{"formula": "Ca5Ag2Al", "sg": "Fmmm", "case": "germanium substitutional on aluminum, 1 in 4", "xc": "DFT-r2SCAN", "length of lattice vector a [Å]": 11.26, "b [Å]": 11.29, "unit cell dimension c [Å]": 14.87, "average distance from the dopant site to its 10 nearest neighbors [Å]": 3.375, "volume change per atom [%]": -1.008}